DFT results

Pb2ZrTiO6 (R3m), Mn on Zr's site
functional: DFT-HSE06
distance from the Mn atom to its nearest neighbour, O (charge -2): 2.05 Å
displacement of the Mn atom from the lattice site (charge -2): 0.14 Å
distance from the Mn atom to its nearest neighbour, O (charge -3): 2.06 Å
displacement of the Mn atom from the lattice site (charge -3): 0.14 Å